- BaSr2SnO [P4/mmm]: MS0 alloy formation enthalpy from the Pm-3m parent compounds Ba3SnO and Sr3SnO 22.69 meV atom⁻¹